Simulation summary

We ran HSE06 on r²SCAN+rVV10 geometries on an unsupported 5-cation-layer HfO2 (100) slab cleaved from the cubic Fm-3m phase (adsorbate-free, no symmetry breaking allowed) (remark: not checked against measurements; keeps its phase only while its symmetry is held; the k-mesh can miss a band edge) and found that its electron affinity (from the bulk band edge, mean of both faces) is 3.48 eV.
When an unsupported (001) nanosheet comprising 6 cationic layers of t-ZrO2 (P42/nmc) (clean surfaces, biaxial strain ε = +1.5%, indices of the 3.6 × 3.6 × 5.2 Å bulk cell) is calculated with one-shot HSE06 on r²SCAN+rVV10 orbitals and geometries (remark: not checked against measurements; it may have no barrier to the lower form; only metastable; the k-mesh can miss a band edge), the electron affinity (from the bulk band edge, mean of both faces) is 3.09 eV.
When a freestanding Hf0.5Zr0.5O2 membrane with (211) faces and 3 cation layers, derived from the antipolar orthorhombic Pbca polymorph (hkl relative to a 10.0 Å × 5.2 Å × 5.1 Å cell, alternating Hf and Zr cation planes, unpassivated) is calculated with r²SCAN+rVV10 (remark: not checked against measurements; the k-mesh can miss a band edge), the electron affinity (from the bulk band edge, mean of both faces) is 3.00 eV.